{"formula": "monoclinic I5KLi3Tl", "sg": "Cm", "xc": "optB88-vdW", "remark": "doubtful: it includes the strain energy of another functional's geometry", "formation energy referenced to the C2/m phases of K2Li3I5 and Tl2Li3I5 [meV/atom]": 0.417}